Task: estimate the B3LYP-D4/C-PCM result for the intermediate in the aqueous cleavage of the Ta-N bond of TaO(OH)2-NHTaO(OH)2 (a cluster model of the oxidised surface of a nitride of Ta) by H3PO4 (3 further explicit waters, etchant at 1 mol/L, a path on which the metal first binds the new group; at this point: with the bond whole and a new group other than water on the metal).
Answer: Ta-N distance (bond to the leaving group) 2.190 Å

Task: estimate the B3LYP-D4/C-PCM result for the intermediate in the aqueous cleavage of the Ta-N bond of TaO(OH)2-NHTaO(OH)2 (a cluster model of the oxidised surface of a nitride of Ta) by HF with H3O⁺ (3 further explicit waters, etchant at 1 mol/L, its parts already together, a path on which the metal first binds the new group; at this point: with the bond whole and a new group other than water on the metal).
Answer: Ta-N distance (bond to the leaving group) 2.267 Å, Ta-F distance (new bond) 1.976 Å and angle between the new bond and the bond to the leaving group 79 degrees